Calculations on Ni3 Si5 Sm2 (No. 72) with GGA-PBE yield a volume of 15.5 Å³/atom.
Calculations on Cs1 H2 Li1 O2 (No. 6) with GGA-PBEsol yield an energy of formation of -1.41 eV/atom.
With r2SCAN meta-GGA, we obtain for Cl5 F3 Mg4 (No. 215) a volume of 16.9 Å³/atom.
With GGA-PBE, we obtain for Au1 Bi1 Cu1 Sn1 (No. 10) (uniaxial strain ∥ [010]: +0.8%) a density of states within about 0.2 eV of the Fermi level of 0.403 states/eV per atom and an energy relative to the unstrained cell of 0.073 meV/atom.